First-principles data

half-Heusler LuPtBi (space group F$\bar{4}$3m)
functional: DFT-r2SCAN
density of states within about 0.4 eV of the Fermi level: 0.060 states/eV per atom

TiHfCN (space group Pm), -0.8% uniaxial strain along [001]
functional: DFT-r2SCAN
density of states within about 0.4 eV of the Fermi level: 0.287 states/eV per atom
energy relative to the unstrained cell: 1.157 meV/atom
uniaxial stress, positive in tension: -3.923 GPa

α-Ti$_{3}$C$_{2}$Si, +0.8% biaxial strain in the (0001) plane
functional: DFT-PBEsol
density of states within about 0.4 eV of the Fermi level: 0.304 states/eV per atom
energy relative to the unstrained cell: 1.867 meV/atom
mean in-plane stress, positive in tension: 3.249 GPa

Ta$_{2}$W$_{3}$VC$_{6}$ (space group Cm), -3% biaxial strain in the (010) plane
functional: DFT-PBEsol
density of states within about 0.4 eV of the Fermi level: 0.506 states/eV per atom
energy relative to the unstrained cell: 49.48 meV/atom
mean in-plane stress, positive in tension: -25.52 GPa